Calculated properties

Crystal, Space group, Case, Functional, Remark, Result, observed
unsupported 8-cation-layer HfO2 (112) slab cleaved from the tetragonal P42/nmc phase, -, "indexed on a 3.6 × 3.6 × 5.2 Å cell, with 1 × (O replaced by 2 F) on each face per 36 Å² cell", r2SCAN+rVV10, not checked against measurements; it may have no barrier to the lower form; only metastable, average cation–F bond length for surface F coordinated to 1 cation 1.92 Å; mean QTAIM charge of surface fluorine bonded to 1 cation -0.70 e; mean cation–O bond length for 3-coordinate O at the surface 2.08 Å; average Bader charge of 3-fold coordinated surface O -1.29 e, -
silicon (100) surface in the 2×1 reconstruction with one hydrogen atom bonded to each dimer atom, -, "C atom (in C11H21O2; bonded to H, O and 2 C) of reacted 2,2,6,6-tetramethyl-3,5-heptanedione (enol) (turned into C11H21O2 (with H from the slab, on Si)), coverage 0.42 per nm²", r2SCAN on r2SCAN+rVV10 geometries, other products may be lower, "net Bader charge of the carbon atom in the ground state 0.43 e; C Bader charge (core-hole state, incl. hole charge) -0.59 e; adsorbate Bader electron gain in the core-hole state (overstates charge transfer) 0.16", -
wurtzite Al0.67Sc0.33N(0001) capacitor with short-circuited Al(111) electrodes, -, "10 cation planes thick, ordered alloy with zigzag chains of the rarer cation, fcc Al strained to fit the film, abrupt single-domain model, planes counted from the interface that the polarization points away from", r2SCAN+rVV10, not checked against measurements; an electrode reconstructed, layer-averaged cation Bader charge (cation layer 7) 2.23 e; layer-averaged cation Bader charge (cation layer 8) 2.23 e; layer-averaged cation Bader charge (cation layer 9) 2.23 e; layer-averaged cation Bader charge (cation layer 10) 2.06 e, -
thermal ALD cycle Rh(CH2CHCH2)3 / purge / O3 / purge for Rh on Rh(111), -, "doses: 10 Pa for 2 s then 100 Pa for 10 s, with 5 s purges", a mean-field microkinetic model on rev-vdW-DF2 (worse than guessing on published processes), "this model missed its lab check; depends on steps whose barriers are unknown; the model has no sink for the precursor's carbon, so any that stays limits growth; no growth of Rh, with solid RhO2 favoured; that may be false, as this functional puts deposition too far uphill", net per-cycle Rh growth at 100 °C 0.00 atoms/nm², -
bixbyite diindium trioxide, -, "F in an interstitial position, charge 0, spin 1/2, about C1 symmetry, nucleus: F with 2 In at 2.12 to 2.17 Å and 1 O at 2.26 Å, part of the defect, 2.26 Å from the atom with the most spin", DD-PBE0 on HSE06 geometries, -, isotropic ¹⁹F hyperfine coupling constant 148 MHz; ¹⁹F dipolar hyperfine coupling T (A∥ = A_iso + 2T) 155 MHz; net unpaired spin inside the atomic Voronoi polyhedron 0.074 electrons, -
amorphous In-Zn oxide (In:Zn = 5:1), -, "O atom (bonded to 4 In at 2.16 to 2.29 Å), defect-free, quenched sample 2", HSE06 on r2SCAN geometries, "such values missed their lab check; a learned potential made the glass; the sign means little, as η is near 1", ¹⁷O quadrupolar coupling constant C_Q 1.59 MHz, -
"Hf0.5Zr0.5O2 doped with 12.5% Nb (cation-site basis) in the polar orthorhombic Pca2_1 phase, with 3.12% cation vacancies (cation-site basis) as charge compensation", -, "stress-free, one quasi-random Zr14Hf13Nb4O64 cell", r²SCAN, not checked against measurements, unit-cell dimension a 5.269 Å; b-axis lattice constant 5.027 Å; lattice constant c 5.071 Å, -
the reaction Al(N(CH3)2)* → Al* + N(CH3)2* on Al/Ir-terminated IrAl(110), -, -, optB88-vdW//rev-vdW-DF2, the same calculation in rev-vdW-DF2 missed its lab check, "ETS − EIS, with the adsorbed reactant as initial state 1.33 eV", -
Zr solute at the Σ7(21-30)[0001] STGB in hcp Ru, -, one solute atom per 0.61 nm², PBEsol, only its sign in r2SCAN was checked against measurements; the host has moments that may be an artifact, "Rice-Wang ΔW_sep per solute, most favorable free-surface site on either side of the fracture (< 0 embrittling) -0.04 eV", -
gaseous InMe2(nBu)⁻, -, "doublet, anion of: butyldimethylindium", ωB97X-D3(BJ), -, In Hirshfeld charge 0.10 e; Hirshfeld charge q(CH3) of each methyl ligand -0.35 e; Hirshfeld charge on the butyl ligand -0.38 e; unpaired spin population on indium from Hirshfeld analysis 0.74; Hirshfeld Nα − Nβ for each methyl ligand 0.09; Hirshfeld spin population on the butyl ligand 0.09, -
the gas-phase dissociative electron attachment e⁻ + Se(OH)(OiPr) → Se(OiPr)⁻ + OH, -, -, PBE0-D3(BJ)//ωB97X-D3(BJ), not checked against measurements, thermochemical threshold at 0 K 1.03 eV, -
AlN with an amorphous structure, -, "reaction Al-N + NH3 → Al-NH2 + H-N of one molecule with one Al-N bond, at one 2.06 Å bond picked for a low transition state, with the attacked Al bonded to 5 N, and the leaving N to 4 Al at angles of 99°, 116° and 137° to the bond", r2SCAN+rVV10, "barely checked against measurements; a learned potential made the glass; other bonds change too; probably about 0.2 eV too low, to judge by coupled cluster on molecules; the search is unsure in glasses with a metal; includes the molecule's move from another atom, where it may react more easily; next to no barrier is left with zero-point energy", transition-state energy above the molecule's lowest state beside the bond 0.04 eV, -
free-standing pristine graphene, -, in a periodic sheet of 72 atoms, r2SCAN+rVV10, -, total spin magnetic moment 0.00 μB; radius of the widest straight channel through the sheet (to the nuclei) 1.42 Å; out-of-plane buckling 0.02 Å, -
intergranular diffusion of Ge in fcc Al along the (321)[-111] symmetric tilt CSL boundary (Σ7), -, -, RPBE, the same calculation in r2SCAN missed its lab check, diffusion barrier of the Ge_AlV_Al pair along [-111] 0.45 eV; diffusion barrier of the Ge_AlV_Al pair along [1-45] 0.45 eV; migration energy of the Ge interstitial or interstitialcy along [-111] 0.75 eV; migration energy of the Ge interstitial or interstitialcy along [1-45] 0.75 eV, -
W(110) (clean surface), -, "tetrakis(dimethylamido)hafnium adsorbed on a full inhibitor layer of butanal (bound by butanal → C4H7O* + ½ H2; 4.0 per nm²), less one molecule per cell,, 1.48 nm² cell", r2SCAN+rVV10, not checked against measurements, "energy of molecular adsorption, with negative values meaning bound -1.18 eV", -
titanium disilicide (010), "Fddd, No. 70", "outer planes as cut: Si/Ti/Si/Si at depths of 0.0/0.7/1.4/2.1 Å, axes: 4.8 × 8.3 × 8.5 Å", r2SCAN+rVV10//rev-vdW-DF2, not checked against measurements, workfunction 4.63 eV, TiSi2 (Fddd): work function 3.95 eV
the gas-phase dissociative ionization e⁻ + CaF2 → CaF⁺ + F + 2 e⁻, -, -, CCSD(T)//ωB97X-D3(BJ), not checked against measurements, thermochemical threshold at 0 K 11.89 eV, -
amorphous In-Zn oxide (In:Zn = 1:5), -, "O atom (neighbours Zn at 1.95 Å (which has 4 O), Zn at 2.03 Å (4 O), Zn at 2.07 Å (4 O), In at 2.14 Å (4 O); 2.54 Å from the defect) at an O vacancy holding one H (charge +1; as H on metal; the missing O was bonded to 1 In and 4 Zn; nearest metals Zn at 1.8 Å, Zn at 2.2 Å, In at 2.2 Å, Zn at 2.6 Å and Zn at 2.7 Å)", r²SCAN, "not checked against measurements; a learned potential made the glass; without the cell's charged background, about 0.2 eV higher per unit of positive charge; with the core hole its sign may differ", "O 1s binding energy shift in the initial-state approximation, relative to the O mean in the pristine film 0.22 eV; O 1s binding energy shift in the initial-state approximation, relative to the same atom without the defect -0.36 eV", -
H at the Cu(111)/Ta-terminated rock-salt TaN(111) coincidence interface, -, "one solute atom per 0.72 nm², matched at 13:9 surface cells, rotated by 13.9°, TaN strained by -2.3% and -2.3%", r²SCAN, "not checked against measurements; an idealized interface, with no sites tried inside the TaN; the partner has distorted; the conductor would break within itself first", "free-surface segregation energy from an interstitial site in bulk Cu (negative if bound), solute on the TaN fracture surface -1.84 eV", -
Al(EtCp)I adsorbed on Al/Co-terminated CoAl(110), -, -, rev-vdW-DF2, this method missed its lab check, formation energy w.r.t. Al(s) + CH4(g) + HI(g) + H2(g) 2.91 eV, -
gas-phase dissociative electron attachment e⁻ + AlMe2(nBu) → AlMe(nBu) + CH3⁻, -, -, PBE0-D3(BJ)//ωB97X-D3(BJ), not checked against measurements, thermochemical threshold at 0 K 3.47 eV, -
gas-phase dissociation MoO2Cl2(OH2)⁻ (in loosely held pieces) → MoOCl2(OH2)⁻ (as loosely held pieces) + O, -, -, ωB97M-V//ωB97X-D3(BJ), not checked against measurements, D(0 K) 6.36 eV, -
gas-phase reaction Se(vinyl)2 → Se(vinyl) + vinyl, -, -, PBE0-D3(BJ), -, "length of the Se-C bond to the dissociating ligand before dissociation 1.889 Å; total Wiberg-Mayer bond index to the leaving ligand 1.04; relaxed force constant of the cleaved bond, before cleavage 296 N/m; Q_Bader(L), L = leaving ligand, reactant geometry -0.15 e; ΔE_elec for dissociation into unrelaxed fragments 328 kJ mol⁻¹", -
product complex of the gas-phase ligand exchange Cu(acac)2 + AlH3 → CuH(acac) + AlH2(acac), -, doublet; acac: acetylacetonate, ωB97X-D3(BJ), -, entropy relative to the separated reactants at 298 K and 1 bar -139.6 J/(mol K); bond length d_Cu–Al of the additional bond between the two reacting species 2.77 Å; Mayer bond order of the extra copper–aluminum bond connecting the two reactant fragments 0.25; bond length d_Cu–H of the additional bond between the two reacting species 1.67 Å; Mayer bond order of the extra copper–hydrogen bond connecting the two reactant fragments 0.43; bond length d_O–Al of the additional bond between the two reacting species 1.93 Å, -